DFT results

alpha-Al$_{2}$O$_{3}$, Al monovacancy paired with Al-site Hf (V$_\text{Al}$–Hf$_\text{Al}$), charge -3, spin 1/2, about C1 symmetry, nucleus: Al with 6 O at 1.83 to 1.99 Å, 2.92 Å from the atom with the most spin / HSE06 hybrid DFT / quadrupole coupling constant C$_{Q}$(²⁷Al): 2.46 MHz / electric field gradient asymmetry parameter: 0.37 / ∫(ρ↑ − ρ↓) dV over the atom's Voronoi cell: 0.009 electrons / PAW-sphere s spin population of the atom: 0.002 electrons / atomic d spin population ρ$_{d}$ (PAW sphere): 0.003 electrons
AlN, Al monovacancy paired with Al-site Sc (V$_\text{Al}$–Sc$_\text{Al}$), charge -2, spin 1/2, about C1 symmetry, nucleus: Al with 4 N at 1.87 to 1.90 Å, 1.87 Å from the atom with the most spin, the lower in isotropic coupling's size of 2 such / PBEsol on HSE06 geometries / quadrupole coupling constant C$_{Q}$(²⁷Al): 3.87 MHz / ∫(ρ↑ − ρ↓) dV over the atom's Voronoi cell: 0.000 electrons